Be2HgZnTeSe3 (Cm), +1.6% biaxial strain in the (001) plane, other dimensions held
functional: HSE
theoretical E<sub>gap</sub>: 1.40 eV

Al<sub>6</sub>As<sub>6</sub>BiIn<sub>2</sub>Sb (Cm), sheared by +4.5% between the [100] and [010] axes
functional: HSE
mean nearest-neighbor separation: 2.513 Å
d<sub>min</sub>(As–first shell): 2.452 Å
longest center-to-vertex distance in the As coordination polyhedron: 2.652 Å

Cd<sub>6</sub>SSe<sub>4</sub>Te (P3m1)
functional: Stillinger-Weber (force field)
lowest zone-centre optic mode frequency (negative when imaginary): 32.70 cm^-1

AgAl<sub>2</sub>CuS<sub>4</sub> (I-42m)
functional: PET-MAD-S 1.6 (machine-learned potential)
K<sub>0</sub>: 76 GPa